tetragonal AgInS2(103)/tetragonal AgAlS2(103) by r²SCAN+rVV10 -> interface separation work (W_sep) 1.67 J m⁻², minimum distance across the interface 2.24 Å, potential energy step across the interfacial dipole layer -0.70 eV
trigonal SrMg2Sb2(0001)/monoclinic Y2SiO5(11-1) by r²SCAN+rVV10 -> interface separation energy 1.14 J m⁻², minimum interfacial distance 1.97 Å, dipole potential step across the interface 1.56 eV
R-3m NaErS2(10-14) on P4mm PbTiO3(100) by r²SCAN+rVV10 -> interface separation energy 1.69 J m⁻², minimum interfacial distance 2.39 Å, dipole potential step across the interface 0.59 eV
hexagonal Zr(10-10)/cubic ScN(100) by r²SCAN+rVV10 (remark: this method failed a lab check: work of separation) -> interface separation energy 2.23 J m⁻²
Pnma NiGe(001) on F-43m CdS(110) by r²SCAN+rVV10 (remark: this method failed a lab check: work of separation) -> interface separation energy 0.96 J m⁻²
orthorhombic TiSi(210)/cubic Sc2O3(100) by r²SCAN+rVV10 (remark: this method failed a lab check: work of separation) -> interface separation energy 1.57 J m⁻²
rhombohedral MgCN2(01-12)/hexagonal WSe2(0001) by r²SCAN+rVV10 -> interface separation energy 0.33 J m⁻², minimum interfacial distance 3.23 Å, dipole potential step across the interface 0.01 eV
trigonal PtSe2(0001)/rhombohedral Bi2GeTe4(0001) by r²SCAN+rVV10 (remark: this method failed a lab check: work of separation) -> interface separation energy 0.27 J m⁻²
Fm-3m Cu(110) on Pnma SrGd2O4(001) by r²SCAN+rVV10 (remark: this method failed a lab check: work of separation) -> interface separation energy 1.31 J m⁻²
orthorhombic Sr2SnS4(100)/cubic LiCl(100) by r²SCAN+rVV10 -> interface separation energy 0.34 J m⁻², minimum interfacial distance 2.44 Å, dipole potential step across the interface -0.43 eV
Cmcm YGe(010) on P6/mmm NbB2(10-11) by r²SCAN+rVV10 -> interface separation energy 2.71 J m⁻², minimum interfacial distance 2.28 Å, Φ(YGe) − Φ(NbB2) -0.04 eV
fluorite-structured ThO2(110) with a Ni(001) overlayer by r²SCAN+rVV10 (remark: this method failed a lab check: a work of adhesion's change between two substrates) -> work of interfacial separation per unit area 1.41 J m⁻², min(W_sep, 2γ_metal) 1.41 J m⁻², Young contact angle θY 121 degrees [lab value: Ni on ThO2: work of adhesion = 1.1 J/m² (1473 K, solid metal, equilibrium particle profile)]